DFT results

Calculations on silver on the aluminum site (AgAl) in alpha-Al2O3 (charge -1, spin 1/2, about C1 symmetry, nucleus: O with 3 Al at 1.77 to 1.89 Å and 1 Ag at 2.10 Å, 2.1 Å from the atom with the most spin) with PBEsol on HSE06 geometries yield an isotropic hyperfine parameter a for ¹⁷O of -5.90 MHz, an anisotropic part b of the ¹⁷O hyperfine interaction (A∥ = a_iso + 2b) of -5.83 MHz, a ¹⁷O CQ of 1.87 MHz and a net unpaired spin inside the atomic Voronoi polyhedron of 0.031 electrons. Calculations on osmium on the zirconium site (OsZr) in m-ZrO2 (charge 0, spin 1, about C1 symmetry, nucleus: O with 1 Os at 2.05 Å and 3 Zr at 2.18 to 2.33 Å, 2.05 Å from the atom with the most spin) with DD-PBE0 on HSE06 geometries yield an isotropic hyperfine parameter a for ¹⁷O of -5.15 MHz, an anisotropic part b of the ¹⁷O hyperfine interaction (A∥ = a_iso + 2b) of 3.81 MHz, a ¹⁷O CQ of -2.73 MHz and a net unpaired spin inside the atomic Voronoi polyhedron of 0.089 electrons. Calculations on vanadium on the hafnium site in monoclinic HfO2 in P2_1/c, no. 14 (charge 0, spin 1/2, about C1 symmetry, nucleus: O with 1 V at 1.88 Å and 2 Hf at 2.10 to 2.17 Å, 1.88 Å from the atom with the most spin) with DD-PBE0 on HSE06 geometries yield an isotropic hyperfine parameter a for ¹⁷O of 5.86 MHz, an anisotropic part b of the ¹⁷O hyperfine interaction (A∥ = a_iso + 2b) of -4.79 MHz, a ¹⁷O CQ of -2.84 MHz and a net unpaired spin inside the atomic Voronoi polyhedron of -0.006 electrons.